Formula & Case & Theory & Remark & C_Q(¹⁷O) [MHz] \\
\hline
amorphous multicomponent oxide with In, Ga and Zn cations in a mole ratio of 3:1:2 & O atom (bonded to 3 In; 2.78 Å from the defect) at an O vacancy (charge 0; the missing O was bonded to 2 In and 1 Ga; nearest metals In at 1.7 Å, In at 1.9 Å, Ga at 2.3 Å, In at 3.3 Å and In at 3.7 Å) & LAK on r2SCAN geometries & such values missed their lab check; a learned potential made the glass; it may ionize in a larger cell & 4.36 \\